Calculated properties

Calculations on MgSrO2 in No. 152 with r2SCAN+D3(BJ)-ATM yield a hole mass (harmonic mean over directions) of 3.286 m_e.
Calculations on ZnPb3S2Te2 in No. 160 with r²SCAN (remark: doubtful) yield a hole mass (harmonic mean over directions) of 0.355 m_e.
Calculations on InScLaN3 in No. 44 with r²SCAN yield a hole mass (harmonic mean over directions) of 0.653 m_e.
Calculations on CdNa2I4 in No. 65 with PBEsol+D3(BJ) yield a hole mass (harmonic mean over directions) of 0.994 m_e, a shear modulus (Hill average) of 9.85 GPa, a Young's modulus (Hill average) of 24.56 GPa, a Poisson's ratio (Hill average) of 0.247 and a longitudinal speed of sound in a polycrystal of 2.466 km/s.